Simulation summary

Q: What does PET-OMat-S (machine-learned potential) give for InGaAlAs3 (Imm2)?
A: The enthalpy of formation is -0.33 eV per atom.

Q: What does PBEsol give for HfMo<sub>2</sub>TaZr<sub>2</sub> (Imm2, no. 44)?
A: The enthalpy of formation is 0.15 eV per atom.

Q: What does PBE give for Sm3Co7C2 (P63/mmc)?
A: The enthalpy of formation is -0.15 eV per atom.

Q: What does LDA give for Mo<sub>2</sub>N<sub>3</sub>W (C2/m, no. 12) (remark: doubtful: it includes the strain energy of another functional's geometry)?
A: The enthalpy of formation is -0.98 eV per atom.

Q: What does PBE give for IrSbV (Pbca, no. 61)?
A: The enthalpy of formation is -0.05 eV per atom.

Q: What does SevenNet-0+D3(BJ) (machine-learned potential) give for GeLi<sub>8</sub>O<sub>6</sub> (R-3, no. 148)?
A: The enthalpy of formation is -2.02 eV per atom.

Task: estimate the PBE result for pentaniobium trisilicide (I4/mcm, no. 140).
Answer: enthalpy of formation -0.69 eV per atom
In experiments on it, the formation enthalpy is -452.2 kJ/mol.

Task: estimate the PBEsol result for BiS<sub>3</sub>Sb (Pnma, no. 62).
Answer: enthalpy of formation -0.35 eV per atom

Task: estimate the revPBE result for CoMgO<sub>2</sub> (P3m1, no. 156) (remark: not the ground state; doubtful: it includes the strain energy of another functional's geometry).
Answer: enthalpy of formation -1.49 eV per atom

Q: What does PET-MAD-S 1.6 (machine-learned potential) give for AgAu<sub>2</sub>Pt (F-43m, no. 216)?
A: The enthalpy of formation is 0.06 eV per atom.

Q: What does PBEsol give for BeMgO<sub>2</sub> (P3m1, no. 156) (remark: doubtful: it includes the strain energy of another functional's geometry)?
A: The enthalpy of formation is -2.53 eV per atom.

Task: estimate the PBEsol result for AlMg<sub>2</sub>Pd (F-43m, no. 216).
Answer: enthalpy of formation -0.40 eV per atom

Q: What does MACE-MPA-0+D3(BJ) (machine-learned potential) give for CaHf<sub>2</sub>O<sub>6</sub>Pb (P4/mmm, no. 123)?
A: The enthalpy of formation is -3.12 eV per atom.

Q: What does PET-OMat-S (machine-learned potential) give for Co<sub>3</sub>MoRh<sub>3</sub>Ti (P4mm, no. 99)?
A: The enthalpy of formation is -0.30 eV per atom.

Task: estimate the MACE-MPA-0 (machine-learned potential) result for InO<sub>3</sub>PdRb (Imm2, no. 44).
Answer: enthalpy of formation -0.95 eV per atom

Q: What does rev-vdW-DF2 give for O<sub>6</sub>Sn<sub>5</sub> (P2<sub>1</sub>/c, no. 14)?
A: The enthalpy of formation is -1.55 eV per atom.

Q: What does RPBE give for CdO<sub>2</sub>Zn (P3m1, no. 156) (remark: doubtful: it includes the strain energy of another functional's geometry)?
A: The enthalpy of formation is -1.04 eV per atom.

Task: estimate the r2SCAN result for MoP<sub>4</sub>Ta<sub>2</sub>W (Pmm2, no. 25).
Answer: enthalpy of formation -0.76 eV per atom

Task: estimate the PET-OMat-S (machine-learned potential) result for Co<sub>2</sub>RuTa (P4/mmm, no. 123).
Answer: enthalpy of formation -0.21 eV per atom

Q: What does r2SCAN give for Ba3WO6 (R-3)?
A: The enthalpy of formation is -2.91 eV per atom.

Q: What does PBEsol give for N<sub>6</sub>Nb<sub>2</sub>WZr<sub>3</sub> (Cmmm, no. 65)?
A: The enthalpy of formation is -1.37 eV per atom.

Q: What does r2SCAN give for GeZrO4 (P-4m2)?
A: The enthalpy of formation is -2.49 eV per atom.

Q: What does PBEsol give for GdAg3Si2 (P6/mmm)?
A: The enthalpy of formation is -0.16 eV per atom.

Task: estimate the PBEsol result for MoN<sub>2</sub>Ti (R-3m, no. 166) (remark: doubtful: it includes the strain energy of another functional's geometry).
Answer: enthalpy of formation -1.19 eV per atom

Q: What does PBE give for CuSn<sub>4</sub> (Ccce, no. 68)?
A: The enthalpy of formation is 0.03 eV per atom.

Q: What does PET-MAD-S 1.6 (machine-learned potential) give for C<sub>2</sub>HfZr (Fd-3m, no. 227)?
A: The enthalpy of formation is -1.09 eV per atom.

Task: estimate the MACE-MPA-0 (machine-learned potential) result for Al<sub>8</sub>MoTi<sub>3</sub> (Amm2, no. 38).
Answer: enthalpy of formation -0.37 eV per atom

Task: estimate the PBE+D3(BJ) result for CaMg2Bi2 (P-3m1).
Answer: enthalpy of formation -0.56 eV per atom

Q: What does WC give for FeNi<sub>2</sub>Pt (P4mm, no. 99) (remark: doubtful: it includes the strain energy of another functional's geometry)?
A: The enthalpy of formation is -0.05 eV per atom.

Task: estimate the PBE result for Si3GeP4SeO (P1, triclinic).
Answer: enthalpy of formation -0.43 eV per atom

Q: What does r2SCAN give for I<sub>6</sub>LiNa<sub>2</sub>Sb (P4/m, no. 83) (remark: doubtful: it includes the strain energy of another functional's geometry)?
A: The enthalpy of formation is -1.03 eV per atom.

Task: estimate the MACE-MPA-0 (machine-learned potential) result for Fe2GaAl (P4/mmm).
Answer: enthalpy of formation -0.19 eV per atom